Computed values

With DFT-PBEsol, we obtain for In2Ag7Au3 (P3m1, No. 156) a DOS within ~0.4 eV of E_F of 0.320 states/eV per atom.
Calculations on a (110)-oriented film of lithium chloride (t ≈ 12 Å, outermost Li atoms replaced with Cu) with DFT-HSE06 yield a calculated electronic band gap of 4.27 eV.
Calculations on CoFe3N4 (P-43m, No. 215) with DFT-PBEsol yield a DOS within ~0.4 eV of E_F of 0.600 states/eV per atom and an E_mix (ref. CoN and FeN, both F-43m) of -20.49 meV atom⁻¹.
With DFT-HSE06, we obtain for GaCo2Hf (P63/mmc, No. 194) a C33 of 277.9 GPa, a C44 of 75.96 GPa and an isotropic Poisson ratio (VRH) of 0.336.
With EAM (force field), we obtain for the (001) surface plane of AlCoTi (Cmcm, No. 63) (d_slab = 10.0 Å) a surface energy γ of 1.39 J/m².
Calculations on a neutral N vacancy (V_N) (4-fold site) in trizirconium tetranitride (R-3m, No. 166) (28-atom simulation cell, N-rich chemical potentials) with DFT-HSE06 (remark: doubtful: it includes the strain energy of another functional's geometry) yield an E_form of 2.64 eV.
Calculations on the (11-20) surface plane of TiHf2SiC4 (P3m1, No. 156) (d_slab = 5.1 Å) with DFT-PBEsol yield an IP of 3.30 eV.
Calculations on the (100) surface plane of AlRuZr (Cmcm, No. 63) (d_slab = 6.1 Å) with r2SCAN+SOC (remark: doubtful: it includes the strain energy of another functional's geometry) yield a surface energy γ of 2.14 J/m².
Calculations on the (10-11) surface of SrRu2O6 (P-31m) (13.5 Å film) with HSEsol (remark: doubtful: it includes the strain energy of another functional's geometry) yield a surface energy γ of 0.34 J/m².
Calculations on the (11-20) surface of Pt2SnBi (P-6m2) (10.6 Å film) with SevenNet-l3i5 (machine-learned potential) yield a surface energy γ of 0.54 J/m².
With MACE-MPA-0 (machine-learned potential), we obtain for As substituting for S in Li6S2Se (C2/m) (1 in 8) a substitutional energy of 2.72 eV.
With PET-OMat-S (machine-learned potential), we obtain for Cu4Ni2SiGeO10 (Cm) a V/N of 11.9 Å³/atom.
With DFT-r2SCAN, we obtain for AcCsCl4 (Fd-3m, No. 227) a formation energy of -2.61 eV/atom.
Calculations on a neutral native Sc interstitial (Sc_i) in Zr4ScSe8 (R-3m, No. 166) (supercell size: 26 atoms) with GFN1-xTB (tight binding) (remark: doubtful: it relaxed to a cell whose proportions differ from the given one's by over 8%) yield a DOS within ~0.4 eV of E_F of 3.436 states/eV per atom.
Calculations on U2Ni2Sn (P4/mbm) with BEEF-vdW (remark: doubtful: it includes the strain energy of another functional's geometry) yield a formation energy of -0.19 eV/atom.
Calculations on a neutral Se vacancy (next to 1 As) in a sheet of AsSe2 (30-atom cell) with HISS yield a calculated largest gap near E_F of 1.909 eV and a calculated E_gap (HOMO-LUMO) of 1.909 eV.